According to r2SCAN with the gap of HSE06, with independent particles, Cu2HgO4 in P21/c has a film's extinction coefficient k at 365 nm of 1.33 and a film's refractive index n at 365 nm of 2.56.
At the r2SCAN, with independent particles level, 2H-niobium diselenide shows a film's extinction coefficient k at 365 nm of 1.11 and a film's refractive index n at 365 nm of 3.27.
According to r2SCAN, with independent particles, Ti₄MnPd₃ in P4/mmm, tetragonal has a film's extinction coefficient k at 365 nm of 2.80 and a film's refractive index n at 365 nm of 2.88.
At the r2SCAN+rVV10, with independent particles level, TcAl₃ in Immm, orthorhombic shows a film's extinction coefficient k at 365 nm of 2.60 and a film's refractive index n at 365 nm of 3.75.
At the r2SCAN, with independent particles level, Nd6TmS8 in Fm-3m shows a film's extinction coefficient k at 365 nm of 0.16 and a film's refractive index n at 365 nm of 2.22.
At the r2SCAN with the gap of HSE06, with independent particles level, Sc2Ge2O7 in Fd-3m shows a film's extinction coefficient k at 365 nm of 0.00 and a film's refractive index n at 365 nm of 2.08.
According to r2SCAN, with independent particles, HfZr3N4 in Pm-3m has a film's extinction coefficient k at 365 nm of 0.62 and a film's refractive index n at 365 nm of 0.86.
According to r2SCAN, with independent particles, Nb₂In₄C₅ in R3̄m, rhombohedral has a film's extinction coefficient k at 365 nm of 1.94 and a film's refractive index n at 365 nm of 3.13.
According to r2SCAN, with independent particles, ZrPdSb in Pnma, orthorhombic has a film's extinction coefficient k at 365 nm of 2.41 and a film's refractive index n at 365 nm of 2.63.
According to r2SCAN, with independent particles, Sc2Ni2Sn in P4/mbm has a film's extinction coefficient k at 365 nm of 2.71 and a film's refractive index n at 365 nm of 2.40.
According to r2SCAN, with independent particles, Pr₄AsS₃ in Pm3̄m, cubic has a film's extinction coefficient k at 365 nm of 0.87 and a film's refractive index n at 365 nm of 2.31.
According to r2SCAN, with independent particles, Sc₆Ga₂N in Fm3̄m, cubic has a film's extinction coefficient k at 365 nm of 1.89 and a film's refractive index n at 365 nm of 1.87.
At the r2SCAN, with independent particles level, Ta₂NbC₃ in Immm, orthorhombic shows a film's extinction coefficient k at 365 nm of 1.37 and a film's refractive index n at 365 nm of 2.81.
At the r2SCAN+rVV10, with independent particles level, Ti₅NbC₃ in C2/m, monoclinic shows a film's extinction coefficient k at 365 nm of 2.27 and a film's refractive index n at 365 nm of 2.79.
According to r2SCAN, with independent particles, Sm₂Ho₃Si₄ in P2₁/c, monoclinic has a film's extinction coefficient k at 365 nm of 2.08 and a film's refractive index n at 365 nm of 2.61.
At the r2SCAN with the gap of HSE06, with independent particles level, stannite Cu2ZnSiTe4 in I-42m shows a film's extinction coefficient k at 365 nm of 1.12 and a film's refractive index n at 365 nm of 4.02.